First-principles data

Task: estimate the PBEsol at r2SCAN's lattice result for the Si-O pair (Si_{Ga}–O_{i}) in beta-Ga2O3 (space group C2/m) (charge -1, at a 4-fold site of Ga, C1 symmetry, local vibrational mode: the 3rd highest of 3) (remark: its lab check passed, but had no case like this; the structure may be metastable in r2SCAN; may lie within the host's longitudinal optical band).
Answer: ν_harm 810 cm⁻¹

Q: What does TASK on r2SCAN+rVV10 geometries give for a shorted capacitor of wurtzite Al0.67Sc0.33N (0001) between Pt(111) electrodes (8 cation planes thick, ordered alloy with zigzag chains of the rarer cation, fcc Pt strained to fit the film, abrupt single-domain model, with Hf in place of all the outermost cations at its top interface, polarized away from the top interface) (remark: the same calculation in HSE06 missed its lab check)?
A: The n-type SBH (polarization away from the interface) is 3.11 eV, the electron Schottky barrier height with polarization pointing toward the interface is 2.44 eV, the depth of the valence-band maximum below the electrode Fermi level (P away from the interface) is 0.53 eV and the p-type Schottky barrier with polarisation pointing towards the interface is 1.20 eV.

Q: What does ωB97M-V//PBE0-D3(BJ) give for the gas-phase reaction [Ba(OMe)2]2 → 2 Ba(OMe)2 (remark: not checked against measurements)?
A: The G(products) − G(reactants) at 500 K and 1 bar is 110 kJ/mol and the G(products) − G(reactants) at 700 K and 1 bar is 71 kJ/mol.

Q: What does optB88-vdW//rev-vdW-DF2 give for the reaction Al(CH3CH(CH2)CH3)Cl* → AlCl* + CH3CH(CH2)CH3* on Al/Cu-terminated η2-CuAl(001) (axes b < c < a) (remark: the same calculation in rev-vdW-DF2 missed its lab check; the saddle has no imaginary mode on a rigid slab)?
A: The activation energy from the adsorbed reactant is 0.57 eV.

Q: What does harmonic transition-state theory on optB88-vdW//rev-vdW-DF2 give for the MoO2Br2* → MoOBr2* + O* step on Si-terminated t-MoSi2(112) at a CH3 precoverage of 6.5 nm⁻² (supercell area of 1.24 nm²) (remark: the same calculation in rev-vdW-DF2 missed its lab check on clean surfaces' barriers; the layer has a lower arrangement that the search missed; the saddle has no imaginary mode on a rigid slab; the surface itself rearranges; the layer rearranges into a higher form than its reference, and a lower one may exist; may include a further rebuilding of the surface; may be too fast, as any rise to the separated fragments isn't counted)?
A: The log10 of the probability of reaction per impinging gas molecule at 300 °C, provided the layer does not block it is 0.0.

Task: estimate the PBEsol on HSE06 geometries result for the F-Zr pair (F_{O}–Zr_{Si}) in alpha-quartz SiO2 (space group P3221) (charge 0, spin 1/2, about C1 symmetry, nucleus: Si with 4 O at 1.61 to 1.62 Å, 4.83 Å from the atom with the most spin) (remark: this charge is never the stable one).
Answer: local spin population from Voronoi analysis 0.011 electrons

Q: What does HSE06 ΔSCF give for a Si atom (bonded to 4 O at 1.59 to 1.75 Å; 2.3 Å from the defect's centre; 1.8 Å into the amorphous SiO2 from the interface) at interstitial H (charge +1; 1.4 Å into the amorphous SiO2 from the interface) in a stack of SiO2/Si(111) (remark: atoms' shifts narrowly missed their lab check; one small model of the interface; the frozen core made Si's shifts 12% too large in test molecules)?
A: The Si 2p BE shift vs. the same atom without the defect is 1.45 eV.

Task: estimate the r2SCAN+rVV10 result for a single Nb adatom on monolayer 1T-ZrS2 (remark: may depend on the cell and k-mesh).
Answer: distance to the closest S atom at the transition state for the easiest surface hop 2.34 angstrom, hTS of the easiest hop (zero at the clean surface's outermost atom) 0.88 angstrom, Bader charge at the saddle point for the most favorable hop 1.14 e and adatom local spin magnetic moment, magnitude, by Hirshfeld analysis at the saddle of the minimum-barrier hop 1.44 Bohr magnetons

Task: estimate the PBE0-D3(BJ)//ωB97X-D3(BJ) result for gaseous Cu(acac)(C2Me2) (name: (acetylacetonato)(2-butyne)copper) (remark: not checked against measurements).
Answer: vertical ionisation energy (VIE) 7.65 eV

Task: estimate the DFT (PBEsol) result for a lone Rh adatom at a square-microfaceted A step on Pd(111) (remark: the same calculation in r2SCAN+rVV10 missed its lab check on barriers; the adatom is metastable, as it's lower once it enters or rearranges the surface).
Answer: upper-terrace diffusion barrier (hopping) 0.081 eV, Ea for hopping along the step foot 0.688 eV, step-descent barrier by hopping, from the upper step edge 0.771 eV, ΔEES for the hopping mechanism, ETS(descent) − ETS(terrace) 0.656 eV, Ea for step descent by exchange (initial state at the upper step edge) 0.136 eV and Ehrlich-Schwoebel (ES) barrier, exchange mechanism, as descent saddle minus terrace saddle 0.021 eV

Q: What does HSE06 hybrid DFT give for the Si-W pair (Si_{Hf}–W_{Hf}) in monoclinic HfO2 (space group P21/c) (charge -2, spin 1, about C1 symmetry, nucleus: O with 3 Hf at 2.04 to 2.15 Å, 2.76 Å from the atom with the most spin) (remark: may be spin-contaminated)?
A: The ¹⁷O HFC principal value Aii (lowest in magnitude) is -16.1 MHz, the ¹⁷O HFC principal value Aii (second largest in magnitude) is -17.0 MHz, the largest-magnitude principal value of the ¹⁷O hyperfine tensor is -24.1 MHz and the core correction A1c to the ¹⁷O Fermi-contact hyperfine coupling is 1.56 MHz.

Q: What does r2SCAN+rVV10 give for Pca2₁ HfO2 with 3.12% Sc on cation sites and 1.56% H on anion sites (σ = 0, one Hf31ScO63H SQS supercell, coherent polarization reversal with polar/spacer layer exchange) (remark: this method missed its lab check; another path to the same state is lower; real films switch at far lower fields)?
A: The Ec,int from the path's maximum slope, forward direction is 18.2 MV/cm and the intrinsic switching field from the maximum slope of the energy path, backward is 16.8 MV/cm.